Calculated properties

fcc Cu, neutral interstitial N atom, 27-atom host supercell | r2SCAN meta-GGA | largest shift of a host atom 0.115 Å
TiZnTe₄ (space group P2/m) | DFT (PBEsol) | lattice constant a 5.806 Å | lattice constant b 3.817 Å | lattice constant c 7.400 Å
ZrTi₂N₃(1 1 0) surface (space group I4/mmm), 8.8 Å thin film | MACE-MPA-0 (machine-learned potential) | surface energy 1.26 J/m2
TiMo(0 1 0) surface (space group Cmmm), 13.9 Å thin film | DFT-LDA | density of states within about 0.2 eV of the Fermi level 1.176 states/eV per atom
In₂GaAlSb₄ (space group P3m1), neutral Sb-on-Ga antisite defect, 32-atom host supercell | DFT (PBE) | mean outward shift of the defect site's first shell of neighbours 0.223 Å | largest shift of a host atom 0.251 Å
SnGe₄SeTe₄ (space group Cm), neutral Sn-on-Ge antisite defect (site 1 of 4), 30-atom host supercell | HSE06 hybrid DFT | theoretical widest gap near the Fermi level 0.794 eV | theoretical gap between filled and empty levels 0.794 eV
Al₂InGaP₃As (space group Cm) | HSE06+D3(BJ) | theoretical band gap 2.11 eV
InGaN₂ (space group Cm) | PBE+D3(BJ) | volume 13.8 Å³/atom
Pb3ZrTi2O9 (space group P4mm), Bi substituting for Pb (site 3 of 3), 1 in 6 | vdW-DF-cx (remark: doubtful: it includes the strain energy of another functional's geometry) | substitution energy 1.22 eV
Sn₃Si (space group I4̄2d) | rev-vdW-DF2 (remark: doubtful: it includes the strain energy of another functional's geometry) | formation energy 0.14 eV/atom
BiSbSTe₂ (space group R3m) | PBE0@PBE | theoretical band gap 1.26 eV
ZrTiCS(112̄0) surface (space group R3m), 5.0 Å thin film | DFT (PBE) | mean distance to the nearest neighbour 2.250 Å | distance between the film's outermost nuclei 3.866 Å | shortest distance between two atoms 2.096 Å
Ta₂NbVO₁₀ (space group Pm) | RPBE | hole mass (harmonic mean over directions) 2.240 m_e | energy of mixing from TaVO5 and TaNbO5 in the Pmn21 structure 2.549 meV/atom
InGa₃Al₂As₅N (space group Cm) | DFT (PBE) | formation energy -0.25 eV/atom
MgCdS₂ (space group P4/mmm) | HSE03 (remark: doubtful: it includes the strain energy of another functional's geometry) | energy of mixing from CdS and MgS in the Fm-3m structure 31.61 meV/atom
HfTa₂Si₆(0 0 1) surface (space group C222), 19.9 Å thin film | r2SCAN meta-GGA | mean distance to the nearest neighbour 2.583 Å | distance between the film's outermost nuclei 17.86 Å | shortest distance between two atoms 2.548 Å